Simulation summary

According to HSEsol+SOC, InGa3P3Sb [P3m1] (-1.6% biaxial strain in the (11-20) plane) has an E(ε) − E(0) of 6.249 meV atom⁻¹ and a direction-averaged in-plane stress σ<sub>ip</sub> (positive for tension) of -2.727 GPa.